Simulation summary

Formula, Space group, Method, Remark, Energy of mixing from Cs2PdH4 and Rb2PdH4 in the P42/mnm structure [meV/atom]
tetragonal Pd2RbCs3H8, #81, DFT-HSE06, doubtful: it includes the strain energy of another functional's geometry, 2.294